Calculated properties

compound; symmetry; system; functional; CBM depth below vacuum [eV]
ScV2O6; #8; (0 1 0) facet, top layer ScV2O6, then ScV2O6, from the bulk band edges; HSE06; 4.78
CuAlTeS; #24; (1 1 0) facet, top layer CuAlS2, then CuAlTe2, from the bulk band edges; HSE06; 3.96
thorium oxide; #225; (3 3 1) facet, top layer O, then Th, from the bulk band edges; r²SCAN; 0.60
LuV2O6; P-1; (100) surface, ending in O over O and V, from the bulk band edges; HSE06; 5.06